Task: estimate the rev-vdW-DF2 result for CH2 adsorbed on Mo(321).
Answer: nearest-neighbour C_ads–Mo_surf distance 2.18 Å, nearest-neighbour H_ads–Mo_surf distance 2.06 Å and maximum C-H bond length within the adsorbate 1.15 Å

Task: estimate the rev-vdW-DF2 result for C2H4 adsorbed on the Mo/N-terminated (001) surface of β-Mo2N.
Answer: nearest-neighbour C_ads–Mo_surf distance 2.27 Å, nearest-neighbour H_ads–Mo_surf distance 2.14 Å, maximum C-H bond length within the adsorbate 1.14 Å and adsorbate C–C bond length 1.48 Å